Task: estimate the r²SCAN result for orthorhombic Ir9Cd2Mg [Imm2].
Answer: calculated Eg 0.0 eV

Task: estimate the r²SCAN+rVV10 result for triclinic Zn2Cd3MgSe6 [P1].
Answer: volume 26 Å3/atom

Task: estimate the BEEF-vdW result for rhombohedral SnPbTe2 [R-3m].
Answer: calculated Eg^dir 0.577 eV

Q: What does PET-MAD-S 1.6 (machine-learned potential) give for rock-salt columbium carbide [Fm-3m] ([111] axis strained uniaxially by +1.5%) (remark: without LO-TO splitting)?
A: The highest Γ-point phonon frequency is 417 cm-1.
Experimentally, unstrained NbC (Fm-3m) has a zone-centre TO phonon of 567 cm⁻¹ (zone-centre optical mode, TO and LO not distinguished).

Task: estimate the GAM result for rhombohedral W2C (tungsten hemicarbide) [R-3m].
Answer: basal-plane ρλ 7.470 10⁻¹⁶ Ω m² and c-axis resistivity–mean free path product 10.81 10⁻¹⁶ Ω m²

Task: estimate the PET-OMat-S (machine-learned potential) result for orthorhombic PtV5 [Cmmm].
Answer: VRH shear modulus G 68.88 GPa, VRH-averaged elastic modulus E 185.3 GPa, isotropic Poisson ratio (VRH) 0.345, polycrystalline P-wave velocity 5.662 km s⁻¹, vt (polycrystal) 2.752 km s⁻¹ and elastic Debye temperature θD 384.9 K

Task: estimate the HSE result for Ga3AlSbP2N [Pmm2].
Answer: N(E) within ~0.4 eV of EF 0.052 states/eV per atom, VRH shear modulus G 53.12 GPa, VRH-averaged elastic modulus E 132.7 GPa, ω_max(Γ) of the simulation cell 543.5 cm-1, energy relative to the composition-weighted average of Ga3AlSb3N and Ga3AlP3N in their Pmm2 forms 12.69 meV/atom and isotropic Poisson ratio (VRH) 0.249

Task: estimate the DFT-LDA result for trigonal MoW2S5Te [P3m1] (remark: doubtful: the gap is so narrow that the bands may be inverted).
Answer: electron effective mass m* 0.44 m_0

Task: estimate the HISS result for rhombohedral GeBi2SeTe3 [R3m] (biaxially strained by +3.6% in the (11-20) plane).
Answer: calculated Eg^dir 0.347 eV

Q: What does HSE give for NiSn2 [Fm-3m]?
A: The formation energy per atom is -0.2 eV atom⁻¹.

Task: estimate the GGA-PBEsol result for rhombohedral In7NAs6 [R3m].
Answer: C44 22.67 GPa, isotropic Poisson ratio (VRH) 0.322, empirically predicted hardness HV 3.603 GPa, polycrystalline P-wave velocity 3.988 km s⁻¹, vt (polycrystal) 2.042 km s⁻¹ and elastic Debye temperature θD 229.1 K

Q: What does rVV10 give for GaBr2I [C2/m]?
A: The volume is 37 Å3/atom.